DFT results

| formula | space group | case | method | result |
|---|---|---|---|---|
| intermetallic LaNiGa2 | Cmmm, #65 | under 3 GPa | PBEsol | atomic volume 18.6 Å³/atom |
| TaPbPCl | - | two-dimensional (2D) nanosheet | r²SCAN | density of states N(E) averaged over approximately EF ± 0.2 eV 0.294 states/eV per atom |